| compound | space group | functional | calculated E$_{g}$ [eV] | observed |
|---|---|---|---|---|
| Bi2SCl4 | I4/mcm | HSE06 | 1.71 | - |
| orthorhombic LaYO$_{3}$ | Pnma | HSE06 | 6.31 | - |
| monoclinic Co$_{4}$IrPd$_{4}$ intermetallic | C2/m | r2SCAN | 0.00 | - |
| cubic Ta | Pm$\bar{3}$n | r2SCAN+rVV10 | 0.00 | Ta (Im-3m): band gap = 0 eV (a metal, no gap) |
| InCdSrLiSe4 | I-4 | r2SCAN | 1.99 | - |
| ScHf2Ti6N11 | C2/m | PBEsol | 0.00 | - |
| RuO3 | R-3c | HSE06 | 0.00 | - |
| triclinic PtTi$_{8}$Ge$_{16}$O$_{47}$ | P1 | HSE06 | 3.40 | - |
| tetragonal Na$_{4}$Li$_{3}$Ba$_{8}$AgTe$_{8}$F$_{8}$ | P$\bar{4}$2m | HSE06 | 3.34 | - |
| monoclinic La$_{2}$Si$_{2}$O$_{7}$ | P2$_{1}$/c | HSE06 | 6.47 | - |
| monoclinic Pb$_{3}$O$_{4}$ (lead oxide) | P2$_{1}$/c | HSE06 with spin-orbit coupling | 2.94 | Pb3O4 (red lead, P42/mbc): band gap = 2.14 eV |
| tetragonal LiCu$_{15}$InB$_{15}$S$_{32}$ | P$\bar{4}$ | B3LYP | 3.46 | - |
| triclinic Hf$_{7}$SnO$_{16}$ (hafnium tin oxide) | P1 | HSE06 | 5.03 | - |
| orthorhombic ordered Cs$_{0.5}$Rb$_{0.5}$SnI$_{2}$Br | Pmc2$_{1}$ | r2SCAN+rVV10 | 1.00 | - |
| Li4HfTiO6 | C2/c | HSE06 | 5.08 | - |
| orthorhombic Na$_{2}$CuAs (sodium copper arsenide) | Cmcm | DD-r2SCANH with spin-orbit coupling | 1.37 | - |
| triclinic Gd$_{12}$YCu$_{3}$O$_{24}$ (gadolinium yttrium copper oxide) | P$\bar{1}$ | HSE06 | 2.40 | - |
| K3(N3)S | Pnma | HSE06 | 2.63 | - |
| trigonal K$_{2}$OsF$_{6}$ (potassium osmium fluoride) | P$\bar{3}$m1 | HSE06 | 2.28 | - |
| orthorhombic CuSiB$_{6}$ | Cmce | HSE06 | 1.63 | - |
| Ni4GeSi3 | P21/m | r2SCAN | 0.00 | - |
| orthorhombic KAlTeSe | Fmmm | r2SCAN+rVV10 | 2.66 | - |
| Li6MgTe4 | R-3m | HSE06 | 2.92 | - |
| Al2BiSe4 | No. 126 | HSE06 | 3.02 | - |